Calculated properties

Compound	Case	Theory	Remark	Formation energy per atom with respect to bulk metal [eV]	Cohesive energy per atom of the adsorbed cluster, including its bonding to the surface, vs. free atoms (positive = bound) [eV]
Ru_6 on Si(111):CH₃, one CH₃ per outermost Si atom	lowest form found, unreacted with the surface	GGA-PBEsol	the same calculation in r2SCAN+rVV10 missed its lab check	3.23	4.54